When Ca4Te5Y (I4/mmm, No. 139) is calculated with r²SCAN+rVV10, the formation energy is -1.84 eV per atom. When CoRu3Y2 (R-3m, No. 166) is calculated with r2SCAN meta-GGA, the net magnetic moment is 0.14 μB per atom. When Cs3Se4V (I-43m, No. 217) is calculated with r2SCAN meta-GGA, the electrons' distance to the next band at their edge is 0.00 eV, the holes' least distance to the next band, among the states near their edge is 0.00 eV, the hole mass in the lightest direction is 2.30 mₑ, the hole mass in the heaviest direction is 2.30 mₑ, the distance from the holes' edge to the other spin's is 0.00 eV and the holes' distance to the next band at their edge is 0.00 eV. When Ca2SnO4 (Pbam) is calculated with the study of doping limits (r²SCAN, against HSE06's band edges), the n-type doping limit below the conduction-band bottom is 0.17 eV and the p-type doping limit above the valence-band top is 1.24 eV. When Gd3In4Ir2 (P-6, No. 174) is calculated with r2SCAN meta-GGA, the formation energy is -0.73 eV per atom. When NbGe (Pnma) is calculated with r2SCAN meta-GGA, the shear modulus is 47 GPa and the Young's modulus is 129 GPa. We ran HSE06 hybrid DFT on Ag8Ga7O16Ti (R-3m, No. 166) and found that its density is 7.06 g/cm³ and its energy above competing phases is 60 meV/atom. We ran r2SCAN meta-GGA on AlPt2 (Pmma, No. 51) and found that its volume is 14.6 Å³ per atom. We ran r2SCAN meta-GGA on the (131) surface of FeCoB (Fmmm) and found that its adsorption energy of H by r2SCAN is -0.637 eV, its adsorption energy of CO by r2SCAN is -1.84 eV and its adsorption energy of H less that of CO by r2SCAN is 1.20 eV. We ran r2SCAN meta-GGA on fergusonite erbium tantalate (C2/c, No. 15) and found that its electronic permittivity by r2SCAN is 4.33. When Pb3S4Sr (R-3m, No. 166) is calculated with HSE06+D3, the net magnetic moment is 0.00 μB per atom. When the (1 1 0) facet of BrCsF (I4/mmm, No. 139) is calculated with r²SCAN+rVV10, the semilocal electron affinity is 2.89 eV and the semilocal ionisation energy is 5.94 eV.